Simulation summary

melt-quenched amorphous Si-N (28 at.% N, balance Si, 2.377 g/cm3) by r2SCAN+rVV10 (remark: a learned potential made the glass; this method failed its lab check; its conductivities tend to be low) => Allen–Feldman (AF) thermal conductivity at room temperature 0.790 W/m·K, thermal diffusivity α at room temperature 0.459 mm²/s